Ir (Fm-3m), free-standing 4 nm thick (111) film, 18 atomic layers, 300 K, current along [1-21] | PBEsol on rescaled r²SCAN geometries (remark: not checked against measurements; a lower magnetic state may have been missed) | ballistic conductance per width 88.1 G₀/nm | ballistic conductance per cross-sectional area 1.71 ×10¹⁵ S/m² | ratio to the bulk's ballistic conductance per area 0.846 | ratio to the bulk's conductivity (at the same constant relaxation time) 0.739
Rh (Fm-3m), free-standing 0.94 nm thick (110) film, 7 atomic layers, 300 K, current along [1-10] | PBEsol on rescaled r²SCAN geometries (remark: not checked against measurements; functionals differ widely on its moments) | ballistic conductance per width 22.4 G₀/nm | ballistic conductance per cross-sectional area 1.85 ×10¹⁵ S/m² | ratio to the bulk's ballistic conductance per area 0.797 | ratio to the bulk's conductivity (at the same constant relaxation time) 0.581
NiAl (Pm-3m), suspended (111)-oriented film, 0.41 nm in thickness,, 5 atomic layers, Al-terminated on both sides, T = 300 K, transport along [1-21] | DFT-r2SCAN (remark: not checked against measurements) | ballistic conductance per width 4.64 G₀/nm | ballistic conductance per cross-sectional area 0.871 ×10¹⁵ S/m² | ratio to the bulk's ballistic conductance per area 0.832 | ratio to the bulk's conductivity (at the same constant relaxation time) 0.879
RuAl (Pm-3m), suspended (100)-oriented film, 0.75 nm in thickness,, thickness 5 atomic layers, two Al-terminated surfaces, plus an ordered top-side O adlayer, areal density 5.6 at./nm², T = 300 K, I ∥ [010] | DFT-r2SCAN (remark: not checked against measurements) | ballistic conductance per width (Fermi level shifted by -0.2 eV) 5.45 G₀/nm | ballistic conductance per width (Fermi level shifted by -0.1 eV) 5.68 G₀/nm | ballistic conductance per width (Fermi level shifted by +0.1 eV) 4.56 G₀/nm | ballistic conductance per width (Fermi level shifted by +0.2 eV) 3.91 G₀/nm
Mo (Im-3m), suspended (100)-oriented film, 3.94 nm in thickness,, at 300 K, for charge transport in the [011] direction in a slab of 25 atomic planes | PBEsol on rescaled r²SCAN geometries (remark: not checked against measurements) | ballistic conductance per width (Fermi level shifted by -0.2 eV) 43.4 G₀/nm | ballistic conductance per width (Fermi level shifted by -0.1 eV) 46.5 G₀/nm | ballistic conductance per width (Fermi level shifted by +0.1 eV) 43.2 G₀/nm | ballistic conductance per width (Fermi level shifted by +0.2 eV) 47.7 G₀/nm
Cu (Fm-3m), free-standing 2.28 nm thick (110) film, 18 atomic layers, 300 K, current along [1-10] | PBEsol on rescaled r²SCAN geometries (remark: not checked against measurements) | ballistic conductance per width 34.5 G₀/nm | ballistic conductance per cross-sectional area 1.18 ×10¹⁵ S/m² | ratio to the bulk's ballistic conductance per area 0.997 | ratio to the bulk's conductivity (at the same constant relaxation time) 0.941
CoSi2 (Fm-3m), free-standing 1.13 nm thick (110) film, 6 atomic layers, with 5 F atoms/nm² adsorbed in an ordered layer on the top face, 300 K, current along [001] | PBEsol on rescaled r²SCAN geometries (remark: not checked against measurements) | ballistic conductance per width (Fermi level shifted by -0.2 eV) 5.40 G₀/nm | ballistic conductance per width (Fermi level shifted by -0.1 eV) 5.11 G₀/nm | ballistic conductance per width (Fermi level shifted by +0.1 eV) 5.86 G₀/nm | ballistic conductance per width (Fermi level shifted by +0.2 eV) 5.48 G₀/nm